{"compound": "interstitial-type O defect near the boundary of non-crystalline HfO₂ on non-crystalline InGaZnO₄", "system": "d = 5.5 Å from interface 2 into a-HfO₂, first shell: 2 Hf / 1 O (charge +2), 3 Hf (charge -2)", "method": "HSE06", "remark": "one site in one model; the defect moves or rebonds away from this site", "net spin moment (charge state +2) [μB]": 0.00, "length of the O atom's shortest bond, to O (charge state +2) [Å]": 1.438, "intrinsic atomic orbital (IAO) charge of the O atom (charge state +2) [e]": -0.46}
{"compound": "AlSb (F-43m) at 6.25% O occupancy of the Sb site (1.1×10²¹ O atoms per cm³)", "system": "neutral dopants repeated periodically, r2SCAN-rVV10 lattice constants of the undoped host, site symmetry 3m, SOC neglected", "method": "LAK on r2SCAN geometries", "remark": "not checked against measurements", "shift of the valence band edge on doping (aligned at the host's cores) [eV]": -0.049, "spectral weight kept by the valence band edge [%]": 68, "share of the valence band edge on O [%]": 1.0, "spin splitting of the valence band edge (minority minus majority) [eV]": -0.016, "shift of the conduction band edge on doping (aligned at the host's cores) [eV]": 0.045, "spectral weight kept by the conduction band edge [%]": 75}
{"compound": "amorphous In-Ga oxide (In:Ga = 2:1)", "system": "O atom (neighbours Ga at 1.91 Å (which has 6 O), Ga at 1.98 Å (5 O), In at 2.05 Å (5 O), In at 2.55 Å (6 O); 2.38 Å from the defect) at an O vacancy holding one H (charge -1; as H on metal; the missing O was bonded to 2 In and 1 Ga; nearest metals Ga at 1.9 Å, In at 2.1 Å, In at 2.3 Å, In at 3.2 Å and Ga at 3.3 Å)", "method": "r2SCAN", "remark": "not checked against measurements; a learned potential made the glass; metals trap two of the electrons, and in HSE06 such forms are almost never as stable as charge +1; without the cell's charged background, about 0.2 eV higher per unit of positive charge; with the core hole its sign may differ", "initial-state O 1s binding-energy shift (relative to its element's mean in the defect-free film) [eV]": -0.20, "initial-state O 1s binding-energy shift (relative to the same atom without the defect) [eV]": 0.55}
{"compound": "bare monoclinic HfO2(-111)", "system": "intact adsorbed thiophene, coverage 0.76 per nm²", "method": "r2SCAN on r2SCAN+rVV10 geometries", "shift of the vacuum level by the adsorbate (relative to the adsorbate-free surface) [eV]": -0.49}
{"compound": "pristine Ni(111)", "system": "ordered monolayer of the phosphonic acid C8H19O3P (R-PO(OH)2 → RPO3H* + ½ H2, R = octyl), packing density 4.81 molecules/nm², 1 per supercell", "method": "rev-vdW-DF2", "remark": "this kind of calculation missed its lab check; such changes were mostly too negative", "change in work function on coating [eV]": -1.26}
{"compound": "bare diamond(100), with symmetric dimers (2×1)", "system": "Si atom (in C4H12NSi; bonded to N and 2 C, and to C of the surface) of reacted SiMe3(NMe2) (split into C4H12NSi (on C) and CH3 (on C)), θ = 0.99 nm⁻²", "method": "r2SCAN on r2SCAN+rVV10 geometries", "remark": "other products may be lower", "Bader charge of Si (ground state) [e]": 2.81, "Bader charge of Si (with the core hole, counting its charge) [e]": 1.90, "adsorbate's gain of Bader electrons with the core hole (which overstates the charge transfer)": 0.72}
{"compound": "the gas-phase ligand exchange NbBr5 + SiH2Cl2 → NbHBr4 + SiHBrCl2", "method": "CCSD(T)//ωB97X-D3(BJ)", "remark": "not checked against measurements", "reaction enthalpy at 298 K [kJ/mol]": 11.0}
{"compound": "reaction cyclo[C(CH3)(NCH3)N(CH3)SiH2]* → SiH2N(C(CH3)(NCH3))(CH3)* on Ni/Si-terminated NiSi(010) (axes b < a < c)", "method": "harmonic transition-state theory on RPBE//rev-vdW-DF2", "remark": "the barrier may be far too high, as the path may not begin at the reactant's lowest pose; the path may not begin at the reactant's pose", "log10 of the backward rate constant in s⁻¹ (300 °C)": 4.1}
{"compound": "amorphous oxide of In and Zn in the atomic ratio 5:1", "system": "O atom (of those within 4 Å) whose 1s level changes most at interstitial H (charge -1)", "method": "HSE06 on r2SCAN geometries", "remark": "such values missed their lab check; a learned potential made the glass; some sites aren't minima in HSE06; some sites include a lasting rearrangement of the glass; most sites probably have a lower form", "size of the quadrupole coupling C_Q of ¹⁷O (mean over 30 sites) [MHz]": 3.53, "size of the quadrupole coupling C_Q of ¹⁷O (lowest of 30 sites) [MHz]": 1.53, "size of the quadrupole coupling C_Q of ¹⁷O (highest of 30 sites) [MHz]": 6.08, "scatter (1σ) of the size of the quadrupole coupling C_Q of ¹⁷O (over 30 sites) [MHz]": 1.37, "size of the quadrupole coupling C_Q of ¹⁷O (mean over the 11 sites where it's bonded to 3 In) [MHz]": 4.56, "size of the quadrupole coupling C_Q of ¹⁷O (mean over the 9 sites where it's bonded to 3 In and 1 Zn) [MHz]": 2.76}
{"compound": "hydroxylated rutile SnO₂ (110) surface with terminal and bridging OH densities of 4.7 and 4.7 nm⁻² respectively", "system": "reaction O-H* + Sn(dmamp)2 → O-Sn(dmamp)* + Hdmamp (first ligand exchange; dmamp = 1-dimethylamino-2-methyl-2-propoxo), 1.29 nm² surface cell", "method": "r2SCAN+rVV10", "remark": "crowded by its periodic images; sensitive to the slab's thickness", "H-O distance at the transition state (a bond that the reaction forms) [Å]": 1.19, "Sn-O distance at the transition state (a bond that the reaction forms) [Å]": 2.08, "O-H distance at the transition state (a bond that the reaction breaks) [Å]": 1.25, "Sn-O distance at the transition state (a bond that the reaction breaks) [Å]": 2.35, "Sn-N distance at the transition state (a bond that the reaction breaks) [Å]": 2.31, "lower bound on the transition state's imaginary frequency [cm-1]": 879}
{"compound": "the reaction H2O2* → 2 OH* on Rh(111) precovered with 11.9 O per nm²", "system": "1.01 nm² cell", "method": "RPBE//rev-vdW-DF2", "remark": "not checked against measurements", "reaction energy (each species adsorbed separately) [eV]": -0.92}
{"compound": "α-quartz SiO₂(10-10) with 7.6 vicinal silanols per nm²", "system": "etch step (*O)2SiF2 + H2O(g) → (*O)SiF2(OH) + *OH (H2O breaking the Si-O back bond; once the site has reacted with 1 HF), 1.31 nm² surface cell", "method": "HSE06-D3(BJ)//r2SCAN+rVV10 with a ωB97M-V cluster correction", "remark": "not checked against measurements", "adsorption energy before reaction (negative if bound) [eV]": -0.67, "reaction energy (from the separated reactants to the product) [eV]": -0.39}